Computed values

rhombohedral Mg₃MoO₆ (space group No. 146) by r2SCAN → E_form -2.6 eV/atom
tetragonal Y₂ZrP₃ (space group No. 139), +1% biaxial strain in the (001) plane by N12 → average volume per atom 20 Å³ per atom
cubic Sc₂IrCo (space group No. 225) by PBEsol+SOC → net magnetic moment μ 0.1 Bohr magnetons per atom
rhombohedral RbCd₂BO₃Cl₂ (space group No. 155) by HSE06 → calculated electronic band gap 4.1 eV
hexagonal TiAlSi (space group No. 189) by PBEsol → average volume per atom 15 Å³ per atom
Sc2RuPd (space group P4/mmm) by PBEsol → frequency of the lowest Γ-point optical mode (negative values denote imaginary frequencies) 130.5 cm-1, phonon contribution to the basal-plane electrical resistivity at 300 K 7.604 uOhm cm, phonon-limited resistivity along the c axis at 300 K 3.951 uOhm cm, EPC constant λ 0.086, mean free path le of conduction electrons at 300 K 36.47 nm
Zr3SSe5 (space group P3m1), at 2 GPa by GW (G0W0@HSE06) → calculated smallest direct gap 1.767 eV
monoclinic yttrium indate (YInO₃) (space group No. 8) by PBEsol → shear modulus (VRH average) 41.13 GPa, VRH Young's modulus 112.6 GPa, highest phonon frequency at q = 0 for the cell used in the calculation 614.6 cm-1, ΔH_mix relative to Y₂O₃ (C2/m) and In₂O₃ (C2/m) 14.63 meV atom⁻¹, ν_VRH 0.368, longitudinal wave speed cL in a polycrystal 5.529 km/s
monoclinic InGa₃AlP₅ (space group No. 8) by LDA (remark: doubtful) → effective mass of electrons 0.36 m0
cubic Zr₆PdIn (space group No. 200) by WC → density of electronic states g(E) within roughly 0.2 eV on either side of the Fermi level 1.189 states/eV per atom
tetragonal Li₂Be₂PBi (space group No. 99) by HSEsol → effective mass of electrons 0.30 m0
hexagonal InCu (space group No. 194) by HSE06 → average volume per atom 19 Å³ per atom